Computed values

InAg2LiCl6 (space group #146) | r²SCAN | Vzz at the Li nucleus: 0.006 ×10²¹ V/m² | quadrupole asymmetry parameter for lithium: 0.00 | absolute value of the nuclear quadrupole coupling constant of lithium: 0.0056 MHz | highest ν_NQR(Li): 0.0028 MHz | Vzz at the In nucleus: 0.119 ×10²¹ V/m² | quadrupole asymmetry parameter for indium: 0.00
AgFe2La5 (space group #140) | r²SCAN | Vzz at the Fe nucleus: -4.54 ×10²¹ V/m² | quadrupole asymmetry parameter for iron: 0.79 | Vzz at the Ag nucleus: -3.71 ×10²¹ V/m² | quadrupole asymmetry parameter for silver: 0.73
VCs6As4 (space group #186) | r2SCAN+rVV10 | Vzz at the V nucleus: 0.10 ×10²¹ V/m² | quadrupole asymmetry parameter for vanadium: 0.17 | absolute value of the nuclear quadrupole coupling constant of vanadium: 0.123 MHz | highest ν_NQR(V): 0.026 MHz
Zn2Au4Mg5 (space group #12) | r²SCAN | Vzz at the Zn nucleus: 2.46 ×10²¹ V/m² | quadrupole asymmetry parameter for zinc: 0.80 | absolute value of the nuclear quadrupole coupling constant of zinc: 7.25 MHz | highest ν_NQR(Zn): 1.98 MHz